Calculated properties

r2SCAN with the gap of HSE06, with independent particles run on Ga4HfSn2GeO14 (P1, #1) finished: largest principal static electronic refractive index n(0) = 1.98, effective single-oscillator energy = 10.4 eV
r2SCAN with the gap of HSE06, with independent particles run on LaB3O6 (P2_1, #4) finished: largest principal static electronic refractive index n(0) = 1.81, effective single-oscillator energy = 13.9 eV
r2SCAN with the gap of HSE06, with independent particles run on Zn2Be3Si5N10 (Pna2_1, #33) finished: largest principal static electronic refractive index n(0) = 2.07, effective single-oscillator energy = 10.8 eV
r2SCAN with the gap of HSE06, with independent particles run on NbBO4 (I41/a) finished: largest principal static electronic refractive index n(0) = 2.40, effective single-oscillator energy = 7.5 eV
r2SCAN with the gap of HSE06, with independent particles run on HfTiO4 (I4_1/a, #88) finished: largest principal static electronic refractive index n(0) = 2.25, effective single-oscillator energy = 8.8 eV
r2SCAN with the gap of HSE06, with independent particles run on C-type Lu2O3 finished: largest principal static electronic refractive index n(0) = 1.93, effective single-oscillator energy = 10.9 eV
r2SCAN with the gap of HSE06, with independent particles run on Li2Mg2S3 (P63/mmc) finished: largest principal static electronic refractive index n(0) = 2.16, effective single-oscillator energy = 7.9 eV
r2SCAN with the gap of HSE06, with independent particles run on chalcopyrite CaGeN2 finished: largest principal static electronic refractive index n(0) = 2.24, effective single-oscillator energy = 8.2 eV
r2SCAN with the gap of HSE06, with independent particles run on LiIn4AlS8 (F-43m) finished: largest principal static electronic refractive index n(0) = 2.46, effective single-oscillator energy = 6.1 eV
r2SCAN with the gap of HSE06, with independent particles run on Ca3Sc2Ta2Mo3O20 (C2/c, #15) finished: largest principal static electronic refractive index n(0) = 2.11, effective single-oscillator energy = 8.8 eV
r2SCAN with the gap of HSE06, with independent particles run on Hf9Ti2Sn5O32 (P2, #3) finished: largest principal static electronic refractive index n(0) = 2.06, effective single-oscillator energy = 9.8 eV
r2SCAN with the gap of HSE06, with independent particles run on LaY(BO3)2 (Pmn2_1, #31) finished: largest principal static electronic refractive index n(0) = 1.85, effective single-oscillator energy = 11.8 eV
r2SCAN+rVV10 with the gap of HSE06, with independent particles run on Cd2Al2Te5 (C2, #5) finished: largest principal static electronic refractive index n(0) = 2.74, effective single-oscillator energy = 4.6 eV
r2SCAN with the gap of HSE06, with independent particles run on MgHfTeO6 (P4_2nm, #102) finished: largest principal static electronic refractive index n(0) = 1.96, effective single-oscillator energy = 10.4 eV
r2SCAN with the gap of HSE06, with independent particles run on SiBS3 (Cmc2_1, #36) finished: largest principal static electronic refractive index n(0) = 2.80, effective single-oscillator energy = 5.7 eV
r2SCAN+rVV10 with the gap of HSE06, with independent particles run on CuAlSi2N4 (Pc, #7) finished: largest principal static electronic refractive index n(0) = 2.14, effective single-oscillator energy = 9.5 eV
r2SCAN with the gap of G0W0 from r2SCAN, with independent particles run on Hf6Sn3SiO20 (P2/c), gap: G0W0 finished: largest principal static electronic refractive index n(0) = 1.98, effective single-oscillator energy = 11.4 eV
r2SCAN with the gap of HSE06, with independent particles run on Ca3Be3Te2O12 (Ia-3d, #230) finished: largest principal static electronic refractive index n(0) = 1.82, effective single-oscillator energy = 11.6 eV
r2SCAN with the gap of HSE06, with independent particles run on NaGeB6 (Imma) finished: largest principal static electronic refractive index n(0) = 2.79, effective single-oscillator energy = 6.2 eV
r2SCAN with the gap of HSE06, with independent particles run on Al2TeO6 (P-31m, #162) finished: largest principal static electronic refractive index n(0) = 1.89, effective single-oscillator energy = 10.8 eV
r2SCAN+rVV10 with the gap of G0W0 from r2SCAN, with independent particles run on La2ZrS5 (Pnma), gap: G0W0 finished: largest principal static electronic refractive index n(0) = 2.81, effective single-oscillator energy = 5.5 eV
r2SCAN with the gap of HSE06, with independent particles run on Ba5Ti2N6 (P-1, #2) finished: largest principal static electronic refractive index n(0) = 2.55, effective single-oscillator energy = 5.4 eV
r2SCAN+rVV10 with the gap of HSE06, with independent particles run on Ca3MgTe4 (Pm-3m) finished: largest principal static electronic refractive index n(0) = 2.61, effective single-oscillator energy = 4.3 eV
r2SCAN with the gap of HSE06, with independent particles run on Lu3AlO6 (Ia-3, #206) finished: largest principal static electronic refractive index n(0) = 1.92, effective single-oscillator energy = 10.7 eV